Relaxed structures from a DFT study of Sb at the (10-11)[1-210] symmetric tilt grain boundary in hcp Ru

They can include metastable forms and reference structures, such as a clean host or a free molecule. Learned potentials proposed many of the starting structures, and made any amorphous part.

A periodic cell (139 Ru and 1 Sb atoms), relaxed in r2SCAN with the first 20 atoms held:
140
Lattice="6.7603 -4.8633 0 6.7603 4.8633 0 0 0 28.8611" pbc="T T T"
Ru 6.084 -2.667 0
Ru 8.788 -2.667 0
Ru 2.028 -0.428 0
Ru 4.732 -0.428 0
Ru 7.436 -0.428 0
Ru 10.14 -0.428 0
Ru 12.844 -0.428 0
Ru 4.732 2.196 0
Ru 7.436 2.196 0
Ru 10.14 2.196 0
Ru 7.436 -4.095 1.885
Ru 3.38 0.768 1.885
Ru 6.084 0.768 1.885
Ru 8.788 0.768 1.885
Ru 11.492 0.768 1.885
Ru 7.436 -4.095 26.977
Ru 3.38 0.768 26.977
Ru 6.084 0.768 26.977
Ru 8.788 0.768 26.977
Ru 11.492 0.768 26.977
Ru 4.731 -1.518 2.273
Ru 7.434 -1.518 2.273
Ru 10.139 -1.518 2.273
Ru 6.083 3.345 2.273
Ru 8.786 3.345 2.273
Ru 6.083 -3.008 3.971
Ru 8.788 -3.009 3.967
Ru 4.732 1.855 3.967
Ru 7.436 1.855 3.967
Ru 10.139 1.855 3.967
Ru 0.674 -0.391 4.29
Ru 3.38 -0.392 4.289
Ru 6.083 -0.391 4.289
Ru 8.787 -0.392 4.289
Ru 11.492 -0.391 4.29
Ru 4.732 -1.88 6.004
Ru 7.434 -1.88 6.004
Ru 10.14 -1.879 6.006
Ru 6.083 2.985 6.008
Ru 8.786 2.985 6.005
Ru 6.082 -4.124 6.353
Ru 2.026 0.743 6.351
Ru 4.731 0.742 6.351
Ru 7.433 0.742 6.351
Ru 10.139 0.742 6.35
Ru 3.377 -0.75 8.047
Ru 8.788 -0.75 8.047
Ru 6.083 -0.756 8.058
Ru 11.487 -0.751 8.051
Ru 7.438 4.112 8.05
Ru 4.728 -2.991 8.396
Ru 7.436 -2.992 8.396
Ru 3.378 1.869 8.395
Ru 6.082 1.866 8.402
Ru 8.786 1.869 8.395
Ru 2.027 0.388 10.123
Ru 4.728 0.381 10.105
Ru 7.436 0.381 10.104
Ru 10.137 0.388 10.122
Ru 12.842 0.367 10.119
Ru 3.374 -1.863 10.43
Ru 6.081 -1.866 10.432
Ru 8.789 -1.864 10.43
Ru 4.723 2.993 10.439
Ru 7.439 2.993 10.438
Ru 4.719 -3.385 12.093
Ru 7.445 -3.383 12.094
Ru 6.083 1.5 12.127
Ru 3.369 1.522 12.156
Ru 8.795 1.521 12.155
Ru 2.027 -0.781 12.54
Ru 10.135 -0.781 12.54
Ru 4.71 -0.737 12.476
Ru 7.452 -0.736 12.476
Ru 6.081 4.081 12.533
Ru 3.306 -2.225 14.431
Sb 6.081 -2.198 14.43
Ru 8.856 -2.226 14.431
Ru 0.674 0.378 14.431
Ru 3.391 0.383 14.43
Ru 8.77 0.384 14.431
Ru 11.486 0.378 14.431
Ru 6.081 0.474 14.431
Ru 4.701 2.647 14.431
Ru 7.46 2.648 14.432
Ru 2.027 -0.782 16.321
Ru 10.134 -0.782 16.321
Ru 6.08 4.081 16.329
Ru 4.709 -0.736 16.386
Ru 7.451 -0.736 16.386
Ru 3.369 1.522 16.706
Ru 6.082 1.501 16.734
Ru 8.794 1.522 16.706
Ru 4.719 -3.383 16.768
Ru 7.445 -3.383 16.768
Ru 3.374 -1.863 18.432
Ru 6.081 -1.866 18.429
Ru 8.789 -1.864 18.432
Ru 4.723 2.993 18.423
Ru 7.439 2.994 18.424
Ru 2.026 0.387 18.738
Ru 10.136 0.388 18.739
Ru 12.842 0.367 18.743
Ru 4.728 0.381 18.757
Ru 7.436 0.381 18.757
Ru 4.727 -2.993 20.466
Ru 7.435 -2.993 20.466
Ru 3.377 1.867 20.467
Ru 6.081 1.865 20.459
Ru 8.786 1.868 20.467
Ru 3.377 -0.751 20.814
Ru 6.082 -0.757 20.804
Ru 8.788 -0.75 20.814
Ru 11.487 -0.752 20.812
Ru 7.438 4.112 20.812
Ru 6.083 -4.124 22.508
Ru 2.026 0.743 22.511
Ru 4.731 0.743 22.51
Ru 7.434 0.743 22.51
Ru 10.139 0.743 22.512
Ru 4.732 -1.88 22.858
Ru 7.434 -1.88 22.858
Ru 10.14 -1.878 22.856
Ru 6.083 2.986 22.855
Ru 8.787 2.985 22.856
Ru 0.675 -0.391 24.572
Ru 3.38 -0.391 24.573
Ru 6.083 -0.392 24.573
Ru 8.787 -0.391 24.573
Ru 11.492 -0.391 24.572
Ru 6.083 -3.008 24.891
Ru 8.788 -3.009 24.894
Ru 4.732 1.855 24.894
Ru 7.435 1.855 24.894
Ru 10.14 1.854 24.894
Ru 4.731 -1.519 26.589
Ru 7.435 -1.519 26.589
Ru 10.138 -1.519 26.589
Ru 6.083 3.343 26.589
Ru 8.787 3.344 26.589

A periodic cell (139 Ru and 1 Sb atoms), relaxed in r2SCAN with the first 20 atoms held:
140
Lattice="6.7603 -4.8633 0 6.7603 4.8633 0 0 0 28.8611" pbc="T T T"
Ru 6.084 -2.667 0
Ru 8.788 -2.667 0
Ru 2.028 -0.428 0
Ru 4.732 -0.428 0
Ru 7.436 -0.428 0
Ru 10.14 -0.428 0
Ru 12.844 -0.428 0
Ru 4.732 2.196 0
Ru 7.436 2.196 0
Ru 10.14 2.196 0
Ru 7.436 -4.095 1.885
Ru 3.38 0.768 1.885
Ru 6.084 0.768 1.885
Ru 8.788 0.768 1.885
Ru 11.492 0.768 1.885
Ru 7.436 -4.095 26.977
Ru 3.38 0.768 26.977
Ru 6.084 0.768 26.977
Ru 8.788 0.768 26.977
Ru 11.492 0.768 26.977
Ru 4.731 -1.517 2.273
Ru 7.435 -1.519 2.274
Ru 10.138 -1.517 2.274
Ru 6.083 3.346 2.273
Ru 8.787 3.346 2.274
Ru 6.085 -3.009 3.967
Ru 8.786 -3.009 3.967
Ru 4.732 1.857 3.971
Ru 7.435 1.857 3.971
Ru 10.139 1.856 3.97
Ru 0.675 -0.392 4.29
Ru 3.378 -0.389 4.291
Ru 6.083 -0.391 4.291
Ru 8.786 -0.391 4.292
Ru 11.492 -0.388 4.291
Ru 4.728 -1.876 6.003
Ru 7.435 -1.878 6.014
Ru 10.141 -1.876 6.004
Ru 6.081 2.988 6.005
Ru 8.788 2.988 6.005
Ru 10.138 0.744 6.349
Ru 6.08 -4.116 6.352
Ru 2.027 0.747 6.352
Ru 4.73 0.744 6.35
Ru 7.433 0.742 6.356
Ru 6.083 -0.743 8.039
Ru 8.785 -0.743 8.038
Ru 3.376 -0.742 8.069
Ru 11.492 -0.741 8.068
Ru 7.434 4.106 8.067
Ru 4.732 -2.986 8.391
Ru 7.433 -2.987 8.405
Ru 3.374 1.877 8.392
Ru 6.08 1.868 8.406
Ru 8.786 1.867 8.406
Ru 2.041 0.351 10.078
Ru 4.711 0.394 10.126
Ru 7.433 0.371 10.131
Ru 10.156 0.393 10.126
Ru 12.825 0.351 10.078
Ru 6.047 -1.826 10.407
Ru 8.819 -1.824 10.406
Ru 3.37 -1.872 10.451
Ru 4.735 2.991 10.45
Ru 7.433 2.989 10.453
Ru 6.066 1.487 12.149
Ru 8.801 1.487 12.15
Ru 4.673 -3.359 12.171
Sb 7.433 -3.331 12.16
Ru 3.434 1.505 12.171
Ru 7.432 -0.698 12.542
Ru 2.058 -0.858 12.566
Ru 4.737 -0.788 12.552
Ru 10.128 -0.787 12.552
Ru 6.046 4.005 12.566
Ru 3.372 0.393 14.442
Ru 6.076 0.409 14.447
Ru 8.788 0.408 14.447
Ru 11.492 0.393 14.442
Ru 7.432 2.655 14.399
Ru 3.391 -2.228 14.463
Ru 6.05 -2.192 14.543
Ru 8.815 -2.193 14.543
Ru 0.672 0.388 14.465
Ru 4.713 2.636 14.462
Ru 2.018 -0.772 16.344
Ru 4.724 -0.785 16.332
Ru 7.432 -0.775 16.342
Ru 10.141 -0.785 16.332
Ru 6.087 4.091 16.344
Ru 4.73 -3.367 16.722
Ru 7.434 -3.352 16.728
Ru 3.378 1.496 16.721
Ru 6.08 1.513 16.732
Ru 8.788 1.514 16.731
Ru 3.38 -1.871 18.422
Ru 6.079 -1.87 18.425
Ru 8.787 -1.87 18.425
Ru 4.726 2.993 18.422
Ru 7.433 2.993 18.425
Ru 4.732 0.377 18.742
Ru 7.433 0.375 18.744
Ru 10.134 0.377 18.743
Ru 2.025 0.373 18.75
Ru 12.841 0.373 18.75
Ru 4.729 -3.001 20.46
Ru 7.433 -2.998 20.463
Ru 3.377 1.862 20.46
Ru 6.081 1.866 20.462
Ru 8.785 1.866 20.462
Ru 3.378 -0.756 20.807
Ru 6.082 -0.754 20.809
Ru 8.787 -0.754 20.809
Ru 11.49 -0.756 20.807
Ru 7.434 4.106 20.807
Ru 6.083 -4.122 22.508
Ru 2.026 0.742 22.508
Ru 4.73 0.74 22.509
Ru 7.434 0.741 22.509
Ru 10.139 0.74 22.509
Ru 4.731 -1.88 22.854
Ru 7.435 -1.88 22.855
Ru 10.139 -1.88 22.855
Ru 6.082 2.984 22.855
Ru 8.788 2.984 22.855
Ru 0.675 -0.392 24.572
Ru 3.38 -0.392 24.572
Ru 6.083 -0.392 24.571
Ru 8.787 -0.392 24.571
Ru 11.491 -0.393 24.572
Ru 6.083 -3.01 24.892
Ru 8.788 -3.01 24.892
Ru 4.731 1.854 24.893
Ru 7.435 1.854 24.893
Ru 10.139 1.854 24.893
Ru 4.73 -1.52 26.588
Ru 7.435 -1.52 26.588
Ru 10.139 -1.52 26.588
Ru 6.083 3.345 26.588
Ru 8.787 3.345 26.588

A periodic cell (139 Ru and 1 Sb atoms), relaxed in r2SCAN with the first 20 atoms held:
140
Lattice="6.7603 -4.8633 0 6.7603 4.8633 0 0 0 28.8611" pbc="T T T"
Ru 6.084 -2.667 0
Ru 8.788 -2.667 0
Ru 2.028 -0.428 0
Ru 4.732 -0.428 0
Ru 7.436 -0.428 0
Ru 10.14 -0.428 0
Ru 12.844 -0.428 0
Ru 4.732 2.196 0
Ru 7.436 2.196 0
Ru 10.14 2.196 0
Ru 7.436 -4.095 1.885
Ru 3.38 0.768 1.885
Ru 6.084 0.768 1.885
Ru 8.788 0.768 1.885
Ru 11.492 0.768 1.885
Ru 7.436 -4.095 26.977
Ru 3.38 0.768 26.977
Ru 6.084 0.768 26.977
Ru 8.788 0.768 26.977
Ru 11.492 0.768 26.977
Ru 4.73 -1.518 2.274
Ru 7.434 -1.517 2.275
Ru 10.138 -1.518 2.274
Ru 6.082 3.344 2.273
Ru 8.787 3.344 2.273
Ru 6.082 -3.009 3.968
Ru 8.788 -3.009 3.968
Ru 4.731 1.854 3.97
Ru 7.435 1.856 3.97
Ru 10.14 1.855 3.97
Ru 0.675 -0.39 4.294
Ru 3.378 -0.392 4.291
Ru 6.083 -0.391 4.29
Ru 8.786 -0.391 4.29
Ru 11.491 -0.392 4.291
Ru 4.731 -1.878 6.009
Ru 7.434 -1.88 6.008
Ru 10.139 -1.878 6.01
Ru 6.083 2.984 6.008
Ru 8.786 2.984 6.008
Ru 6.082 -4.123 6.352
Ru 2.025 0.74 6.352
Ru 4.73 0.743 6.356
Ru 7.433 0.744 6.355
Ru 10.137 0.743 6.356
Ru 3.378 -0.753 8.056
Ru 6.082 -0.752 8.053
Ru 8.787 -0.752 8.052
Ru 11.49 -0.753 8.056
Ru 7.434 4.112 8.057
Ru 4.73 -2.995 8.398
Ru 7.433 -2.994 8.404
Ru 3.377 1.868 8.398
Ru 6.081 1.866 8.399
Ru 8.785 1.866 8.399
Ru 2.027 0.386 10.118
Ru 4.729 0.379 10.115
Ru 7.433 0.381 10.124
Ru 10.139 0.379 10.115
Ru 12.839 0.386 10.118
Ru 3.369 -1.865 10.448
Ru 6.071 -1.857 10.432
Ru 8.794 -1.857 10.431
Ru 4.737 2.998 10.448
Ru 7.433 2.99 10.457
Ru 4.726 -3.359 12.136
Ru 7.434 -3.324 12.098
Ru 3.381 1.504 12.136
Ru 6.079 1.498 12.152
Ru 8.788 1.498 12.151
Ru 2.081 -0.805 12.48
Ru 4.729 -0.776 12.522
Ru 10.135 -0.776 12.522
Ru 6.023 4.059 12.479
Ru 7.432 -0.782 12.553
Ru 3.373 -2.198 14.431
Ru 6.073 -2.162 14.43
Ru 8.792 -2.162 14.43
Sb 0.672 0.371 14.431
Ru 3.417 0.41 14.431
Ru 6.057 0.402 14.431
Ru 8.808 0.401 14.431
Ru 11.447 0.41 14.431
Ru 7.433 2.557 14.429
Ru 4.732 2.664 14.431
Ru 4.729 -0.776 16.339
Ru 7.432 -0.782 16.308
Ru 10.135 -0.776 16.339
Ru 2.081 -0.805 16.381
Ru 6.023 4.059 16.382
Ru 4.726 -3.358 16.725
Ru 3.381 1.505 16.726
Ru 6.079 1.498 16.71
Ru 8.787 1.498 16.709
Ru 7.434 -3.323 16.763
Ru 3.369 -1.865 18.413
Ru 6.071 -1.857 18.43
Ru 8.795 -1.857 18.43
Ru 4.737 2.998 18.414
Ru 7.433 2.991 18.404
Ru 2.027 0.386 18.743
Ru 4.729 0.379 18.745
Ru 7.433 0.38 18.737
Ru 10.138 0.379 18.745
Ru 12.839 0.385 18.743
Ru 4.729 -2.996 20.463
Ru 7.433 -2.994 20.458
Ru 3.377 1.867 20.463
Ru 6.081 1.865 20.462
Ru 8.785 1.865 20.462
Ru 3.378 -0.754 20.805
Ru 6.081 -0.752 20.809
Ru 8.787 -0.753 20.809
Ru 11.49 -0.754 20.805
Ru 7.434 4.111 20.804
Ru 6.083 -4.123 22.509
Ru 2.025 0.741 22.508
Ru 4.731 0.743 22.505
Ru 7.434 0.743 22.507
Ru 10.138 0.743 22.506
Ru 4.731 -1.878 22.852
Ru 7.435 -1.88 22.854
Ru 10.139 -1.878 22.852
Ru 6.084 2.984 22.854
Ru 8.786 2.985 22.854
Ru 0.675 -0.39 24.568
Ru 3.379 -0.391 24.571
Ru 6.083 -0.391 24.572
Ru 8.787 -0.391 24.572
Ru 11.491 -0.391 24.571
Ru 6.082 -3.009 24.893
Ru 8.788 -3.009 24.893
Ru 4.731 1.854 24.891
Ru 7.435 1.855 24.891
Ru 10.14 1.854 24.891
Ru 4.73 -1.519 26.588
Ru 7.434 -1.518 26.587
Ru 10.139 -1.519 26.587
Ru 6.082 3.343 26.589
Ru 8.787 3.343 26.589

A periodic cell (139 Ru and 1 Sb atoms), relaxed in r2SCAN with the first 20 atoms held:
140
Lattice="6.7603 -4.8633 0 6.7603 4.8633 0 0 0 28.8611" pbc="T T T"
Ru 6.084 -2.667 0
Ru 8.788 -2.667 0
Ru 2.028 -0.428 0
Ru 4.732 -0.428 0
Ru 7.436 -0.428 0
Ru 10.14 -0.428 0
Ru 12.844 -0.428 0
Ru 4.732 2.196 0
Ru 7.436 2.196 0
Ru 10.14 2.196 0
Ru 7.436 -4.095 1.885
Ru 3.38 0.768 1.885
Ru 6.084 0.768 1.885
Ru 8.788 0.768 1.885
Ru 11.492 0.768 1.885
Ru 7.436 -4.095 26.977
Ru 3.38 0.768 26.977
Ru 6.084 0.768 26.977
Ru 8.788 0.768 26.977
Ru 11.492 0.768 26.977
Ru 4.73 -1.518 2.273
Ru 7.435 -1.517 2.276
Ru 10.139 -1.518 2.274
Ru 6.083 3.345 2.273
Ru 8.786 3.345 2.273
Ru 6.083 -3.006 3.969
Ru 8.789 -3.007 3.97
Ru 4.732 1.857 3.97
Ru 7.436 1.857 3.971
Ru 10.139 1.857 3.97
Ru 0.675 -0.387 4.292
Ru 3.379 -0.389 4.292
Ru 6.083 -0.391 4.291
Ru 8.786 -0.391 4.291
Ru 11.492 -0.388 4.292
Ru 4.73 -1.878 6.009
Ru 7.435 -1.875 6.01
Ru 10.14 -1.878 6.009
Ru 6.081 2.989 6.006
Ru 8.789 2.988 6.006
Ru 6.083 -4.119 6.351
Ru 2.025 0.744 6.351
Ru 4.729 0.745 6.351
Ru 7.434 0.743 6.359
Ru 10.14 0.745 6.352
Ru 3.379 -0.752 8.056
Ru 11.49 -0.752 8.056
Ru 6.078 -0.743 8.05
Ru 8.791 -0.743 8.05
Ru 7.434 4.11 8.06
Ru 4.735 -2.989 8.408
Ru 7.434 -3 8.413
Ru 3.373 1.874 8.408
Ru 6.078 1.877 8.394
Ru 8.789 1.877 8.394
Ru 2.027 0.372 10.126
Ru 4.73 0.39 10.129
Ru 7.434 0.417 10.093
Ru 10.137 0.389 10.129
Ru 12.841 0.372 10.127
Ru 3.39 -1.858 10.439
Ru 6.044 -1.884 10.409
Ru 8.823 -1.884 10.409
Ru 4.717 3.006 10.439
Ru 7.434 2.988 10.46
Ru 7.434 -3.458 12.149
Ru 6.057 1.548 12.145
Ru 8.812 1.548 12.145
Ru 4.733 -3.365 12.151
Ru 3.375 1.499 12.151
Sb 7.433 -0.857 12.532
Ru 4.667 -0.796 12.539
Ru 10.198 -0.796 12.539
Ru 2.046 -0.786 12.556
Ru 6.059 4.077 12.555
Ru 3.389 0.397 14.439
Ru 11.476 0.398 14.439
Ru 6.059 -2.256 14.542
Ru 8.808 -2.256 14.544
Ru 3.377 -2.213 14.453
Ru 0.672 0.393 14.45
Ru 6.085 0.426 14.459
Ru 8.78 0.426 14.46
Ru 4.73 2.651 14.451
Ru 7.433 2.652 14.466
Ru 2.025 -0.778 16.334
Ru 4.73 -0.766 16.343
Ru 7.432 -0.786 16.333
Ru 10.135 -0.765 16.343
Ru 6.08 4.086 16.335
Ru 7.434 -3.36 16.718
Ru 4.73 -3.345 16.711
Ru 3.377 1.519 16.711
Ru 6.081 1.513 16.732
Ru 8.786 1.513 16.733
Ru 3.381 -1.866 18.425
Ru 6.08 -1.865 18.425
Ru 8.786 -1.865 18.426
Ru 4.725 2.997 18.425
Ru 7.433 2.99 18.416
Ru 2.028 0.377 18.746
Ru 4.729 0.379 18.748
Ru 7.433 0.379 18.74
Ru 10.138 0.38 18.748
Ru 12.838 0.377 18.746
Ru 4.73 -2.995 20.46
Ru 7.433 -2.998 20.46
Ru 3.376 1.868 20.46
Ru 6.081 1.867 20.462
Ru 8.785 1.867 20.461
Ru 3.377 -0.753 20.806
Ru 6.083 -0.753 20.808
Ru 8.785 -0.753 20.809
Ru 11.492 -0.753 20.806
Ru 7.434 4.11 20.802
Ru 6.082 -4.121 22.508
Ru 2.025 0.742 22.507
Ru 4.73 0.742 22.508
Ru 7.434 0.742 22.508
Ru 10.138 0.743 22.508
Ru 4.731 -1.879 22.854
Ru 7.435 -1.878 22.852
Ru 10.139 -1.879 22.854
Ru 6.083 2.985 22.855
Ru 8.787 2.985 22.854
Ru 0.675 -0.391 24.571
Ru 3.379 -0.391 24.571
Ru 6.083 -0.391 24.57
Ru 8.787 -0.391 24.571
Ru 11.491 -0.391 24.571
Ru 6.083 -3.009 24.893
Ru 8.787 -3.009 24.893
Ru 4.731 1.855 24.892
Ru 7.435 1.856 24.892
Ru 10.139 1.855 24.892
Ru 4.73 -1.519 26.588
Ru 7.435 -1.519 26.588
Ru 10.139 -1.519 26.588
Ru 6.083 3.344 26.588
Ru 8.786 3.344 26.588

A slab (140 Ru and 1 Sb atoms), relaxed in r2SCAN with the first 20 atoms held:
141
Lattice="6.7603 -4.8633 0 6.7603 4.8633 0 0 0 39.89" pbc="T T F"
Ru 7.432 -4.081 17.035
Ru 3.376 0.782 17.035
Ru 6.08 0.782 17.035
Ru 8.784 0.782 17.035
Ru 11.488 0.782 17.035
Ru 6.08 -2.662 18.92
Ru 8.784 -2.662 18.92
Ru 2.024 -0.418 18.92
Ru 4.728 -0.418 18.92
Ru 7.432 -0.418 18.92
Ru 10.136 -0.418 18.92
Ru 12.84 -0.418 18.92
Ru 4.728 2.201 18.92
Ru 7.432 2.201 18.92
Ru 10.136 2.201 18.92
Ru 7.432 -4.086 20.806
Ru 3.376 0.777 20.806
Ru 6.08 0.777 20.806
Ru 8.784 0.777 20.806
Ru 11.488 0.777 20.806
Ru 2.024 -0.717 6.504
Ru 4.728 -0.717 6.504
Ru 7.432 -0.717 6.504
Ru 10.136 -0.717 6.504
Ru 6.08 4.146 6.504
Ru 4.727 -3.374 6.784
Ru 7.431 -3.374 6.784
Ru 3.375 1.489 6.784
Ru 6.079 1.489 6.784
Ru 8.783 1.489 6.784
Ru 3.375 -1.839 8.44
Ru 6.079 -1.839 8.44
Ru 8.783 -1.839 8.44
Ru 4.727 3.024 8.44
Ru 7.431 3.024 8.44
Ru 2.022 0.398 8.765
Ru 4.726 0.398 8.765
Ru 7.43 0.398 8.765
Ru 10.134 0.398 8.765
Ru 12.838 0.398 8.765
Ru 4.727 -2.984 10.515
Ru 7.431 -2.984 10.515
Ru 3.375 1.879 10.515
Ru 6.079 1.879 10.515
Ru 8.783 1.879 10.515
Ru 3.376 -0.74 10.854
Ru 6.08 -0.74 10.854
Ru 8.784 -0.74 10.854
Ru 11.488 -0.74 10.854
Ru 7.432 4.123 10.854
Ru 6.08 -4.108 12.553
Ru 2.023 0.755 12.553
Ru 4.728 0.755 12.553
Ru 7.432 0.756 12.553
Ru 10.136 0.756 12.553
Ru 4.727 -1.864 12.904
Ru 7.432 -1.864 12.904
Ru 10.136 -1.864 12.904
Ru 6.079 2.999 12.904
Ru 8.784 2.999 12.904
Ru 0.671 -0.38 14.626
Ru 3.375 -0.38 14.626
Ru 6.08 -0.38 14.626
Ru 8.784 -0.38 14.626
Ru 11.488 -0.38 14.626
Ru 6.08 -2.996 14.942
Ru 8.784 -2.996 14.942
Ru 4.728 1.867 14.942
Ru 7.432 1.867 14.942
Ru 10.136 1.867 14.942
Ru 4.727 -1.507 16.642
Ru 7.431 -1.507 16.642
Ru 10.136 -1.507 16.642
Ru 6.079 3.356 16.642
Ru 8.784 3.356 16.642
Ru 4.728 -1.509 21.198
Ru 7.432 -1.508 21.198
Ru 10.135 -1.509 21.198
Ru 6.079 3.355 21.198
Ru 8.784 3.355 21.198
Ru 6.08 -2.999 22.897
Ru 8.784 -2.999 22.897
Ru 4.728 1.864 22.897
Ru 7.432 1.865 22.896
Ru 10.137 1.864 22.897
Ru 0.672 -0.382 23.217
Ru 3.375 -0.382 23.218
Ru 6.079 -0.382 23.218
Ru 8.784 -0.382 23.218
Ru 11.488 -0.382 23.218
Ru 4.727 -1.869 24.939
Ru 7.432 -1.871 24.937
Ru 10.137 -1.869 24.939
Ru 6.081 2.994 24.937
Ru 8.783 2.994 24.937
Ru 6.078 -4.111 25.282
Ru 7.431 0.75 25.283
Ru 2.024 0.752 25.282
Ru 4.728 0.751 25.284
Ru 10.135 0.751 25.284
Ru 3.377 -0.74 26.99
Ru 6.081 -0.743 26.993
Ru 8.783 -0.742 26.992
Ru 11.487 -0.74 26.99
Ru 7.432 4.122 26.986
Ru 4.728 -2.985 27.336
Ru 7.432 -2.982 27.334
Ru 3.375 1.878 27.336
Ru 6.08 1.875 27.334
Ru 8.783 1.875 27.334
Ru 2.019 0.384 29.035
Ru 4.726 0.384 29.038
Ru 7.432 0.383 29.045
Ru 10.138 0.384 29.038
Ru 12.845 0.384 29.035
Ru 3.37 -1.861 29.378
Ru 6.082 -1.864 29.39
Ru 8.78 -1.864 29.39
Ru 4.732 3.002 29.378
Ru 7.431 3.006 29.373
Ru 4.713 -3.351 31.101
Ru 3.388 1.512 31.101
Ru 6.077 1.529 31.108
Ru 8.783 1.529 31.108
Ru 7.431 -3.343 31.151
Ru 2.026 -0.715 31.442
Ru 6.075 4.149 31.442
Ru 4.749 -0.717 31.459
Ru 7.431 -0.709 31.474
Ru 10.113 -0.717 31.459
Ru 6.069 -2.283 33.145
Ru 8.794 -2.284 33.144
Ru 3.372 -2.239 33.101
Ru 4.731 2.625 33.101
Ru 7.431 2.614 33.096
Ru 0.671 0.352 33.403
Ru 3.378 0.407 33.378
Ru 6.009 0.438 33.433
Ru 8.853 0.438 33.434
Ru 11.485 0.407 33.378
Sb 7.432 -1.097 35.119

A slab (139 Ru and 1 Sb atoms), relaxed in r2SCAN with the first 20 atoms held:
140
Lattice="6.7603 -4.8633 0 6.7603 4.8633 0 0 0 39.89" pbc="T T F"
Ru 7.432 -4.081 17.035
Ru 3.376 0.782 17.035
Ru 6.08 0.782 17.035
Ru 8.784 0.782 17.035
Ru 11.488 0.782 17.035
Ru 6.08 -2.662 18.92
Ru 8.784 -2.662 18.92
Ru 2.024 -0.418 18.92
Ru 4.728 -0.418 18.92
Ru 7.432 -0.418 18.92
Ru 10.136 -0.418 18.92
Ru 12.84 -0.418 18.92
Ru 4.728 2.201 18.92
Ru 7.432 2.201 18.92
Ru 10.136 2.201 18.92
Ru 7.432 -4.086 20.806
Ru 3.376 0.777 20.806
Ru 6.08 0.777 20.806
Ru 8.784 0.777 20.806
Ru 11.488 0.777 20.806
Ru 2.023 -0.717 6.505
Ru 4.727 -0.717 6.505
Ru 7.431 -0.717 6.505
Ru 10.136 -0.717 6.505
Ru 6.079 4.146 6.505
Ru 4.726 -3.375 6.785
Ru 7.43 -3.374 6.785
Ru 3.374 1.489 6.785
Ru 6.078 1.489 6.785
Ru 8.782 1.489 6.785
Ru 3.374 -1.84 8.441
Ru 6.078 -1.84 8.441
Ru 8.782 -1.84 8.441
Ru 4.726 3.024 8.441
Ru 7.43 3.023 8.441
Ru 2.021 0.397 8.766
Ru 4.725 0.397 8.766
Ru 7.429 0.397 8.766
Ru 10.134 0.397 8.766
Ru 12.838 0.397 8.766
Ru 4.726 -2.984 10.516
Ru 7.43 -2.984 10.516
Ru 3.374 1.879 10.516
Ru 6.078 1.879 10.516
Ru 8.783 1.879 10.516
Ru 3.375 -0.74 10.855
Ru 6.079 -0.74 10.855
Ru 8.783 -0.74 10.855
Ru 11.487 -0.74 10.855
Ru 7.431 4.123 10.855
Ru 6.079 -4.108 12.553
Ru 2.023 0.755 12.553
Ru 4.727 0.755 12.553
Ru 7.431 0.755 12.553
Ru 10.135 0.755 12.553
Ru 4.727 -1.864 12.904
Ru 7.431 -1.864 12.904
Ru 10.135 -1.864 12.904
Ru 6.079 2.999 12.904
Ru 8.783 2.999 12.904
Ru 0.671 -0.38 14.626
Ru 3.375 -0.38 14.626
Ru 6.079 -0.38 14.626
Ru 8.783 -0.38 14.626
Ru 11.488 -0.38 14.626
Ru 6.08 -2.996 14.942
Ru 8.784 -2.996 14.942
Ru 4.728 1.867 14.942
Ru 7.432 1.867 14.942
Ru 10.136 1.867 14.942
Ru 4.727 -1.507 16.642
Ru 7.431 -1.507 16.642
Ru 10.136 -1.507 16.642
Ru 6.079 3.356 16.642
Ru 8.783 3.356 16.642
Ru 4.727 -1.509 21.199
Ru 7.432 -1.508 21.199
Ru 10.136 -1.508 21.199
Ru 6.079 3.354 21.197
Ru 8.784 3.354 21.197
Ru 6.079 -2.998 22.895
Ru 8.785 -2.998 22.896
Ru 4.728 1.864 22.897
Ru 7.432 1.865 22.898
Ru 10.136 1.864 22.897
Ru 0.671 -0.379 23.22
Ru 3.376 -0.382 23.218
Ru 6.08 -0.381 23.217
Ru 8.783 -0.381 23.217
Ru 11.487 -0.382 23.218
Ru 4.728 -1.868 24.938
Ru 7.432 -1.868 24.939
Ru 10.135 -1.868 24.938
Ru 6.079 2.995 24.936
Ru 8.783 2.994 24.937
Ru 6.08 -4.113 25.281
Ru 2.022 0.75 25.282
Ru 4.728 0.753 25.286
Ru 7.431 0.754 25.283
Ru 10.134 0.753 25.286
Ru 3.376 -0.741 26.993
Ru 6.078 -0.739 26.989
Ru 8.785 -0.739 26.99
Ru 11.487 -0.741 26.993
Ru 7.431 4.123 26.991
Ru 4.725 -2.986 27.336
Ru 7.431 -2.988 27.339
Ru 3.376 1.877 27.336
Ru 6.079 1.88 27.33
Ru 8.782 1.881 27.33
Ru 2.025 0.39 29.035
Ru 4.73 0.382 29.036
Ru 7.431 0.386 29.038
Ru 10.133 0.381 29.037
Ru 12.836 0.39 29.035
Ru 3.366 -1.855 29.394
Ru 6.082 -1.859 29.375
Ru 8.78 -1.859 29.375
Ru 4.735 3.008 29.395
Ru 7.431 3.007 29.393
Ru 4.731 -3.337 31.126
Ru 7.431 -3.328 31.1
Ru 3.369 1.525 31.125
Ru 6.08 1.513 31.126
Ru 8.781 1.513 31.126
Ru 2.04 -0.729 31.42
Ru 7.431 -0.732 31.449
Ru 6.061 4.135 31.421
Ru 4.718 -0.723 31.46
Ru 10.143 -0.723 31.46
Ru 3.373 -2.262 33.112
Ru 6.056 -2.236 33.102
Ru 8.804 -2.238 33.103
Ru 7.431 2.537 33.137
Ru 4.728 2.601 33.111
Ru 3.42 0.39 33.412
Ru 6.062 0.395 33.377
Ru 8.798 0.394 33.376
Ru 11.442 0.391 33.412
Sb 0.67 0.297 33.828
